First-principles data

BP3 [R-3m, no. 166] | r²SCAN | formation energy: 0.1 eV/atom
CaHfO2(OH)2 [P21/c, no. 14] | r2SCAN+rVV10 | formation energy: -2.7 eV/atom
SrRh3Ge2 [Imma, no. 74] | r²SCAN | formation energy: -0.8 eV/atom
ordered Ba0.5Ca0.5SO4 [P321, no. 150] | r²SCAN | formation energy: -2.4 eV/atom
Tl4BaSnTe4 [R-3m, no. 166] | r2SCAN+rVV10 | formation energy: -0.7 eV/atom
CsLaZnTe3 [Cmcm] | GGA-PBEsol | formation energy: -1.1 eV/atom
K2TiP2 [Ibam, no. 72] | GGA-PBE | formation energy: -0.7 eV/atom
VCl2 [Pbcn, no. 60] | r²SCAN | formation energy: -1.7 eV/atom [measured: VCl2 (P-3m1): formation enthalpy = -452 kJ/mol (298 K)]
ThTiPO [P4/nmm, no. 129] | r2SCAN+rVV10 | formation energy: -2.4 eV/atom
MnFeAs [Pnma, no. 62] | r²SCAN | formation energy: -0.2 eV/atom
Th2RuTe [P63/mmc, no. 194] | GGA-PBE | formation energy: -0.9 eV/atom
Sr4Mn3SnO12 [Im-3m, no. 229] | r2SCAN+U | formation energy: -2.5 eV/atom
Mg2FeGeO6 [Cc, no. 9] | r²SCAN | formation energy: -2.1 eV/atom
LiCoGe [P4/nmm, no. 129] | r²SCAN | formation energy: -0.2 eV/atom
NaV2WO8 [P2, no. 3] | r2SCAN+U | formation energy: -2.3 eV/atom
Mn4OSe3 [R3m, no. 160] | r²SCAN | formation energy: -1.1 eV/atom
BaRu2Ge2 [P6222, no. 180] | r²SCAN | formation energy: -0.5 eV/atom
Y2Pt3Ge [P63/mmc] | r²SCAN | formation energy: -1.1 eV/atom
PtCuAl3 [P3m1, no. 156] | GGA-PBE | formation energy: -0.6 eV/atom
La5Re2O11 [P1] | r²SCAN | formation energy: -3.1 eV/atom
CaAs [P-62m, no. 189] | GGA-PBE | formation energy: -1.1 eV/atom
VO [Pmmn, no. 59] | r2SCAN+rVV10 | formation energy: -2.3 eV/atom [measured: VO (face-centred cubic, Fm-3m): formation enthalpy = -431.8 kJ/mol (298 K)]
Mn2MoBr7 [P2/c] | r2SCAN+U+rVV10 | formation energy: -1.1 eV/atom
AgInGeSe4 [I-4] | HSE06+D3 | formation energy: -0.4 eV/atom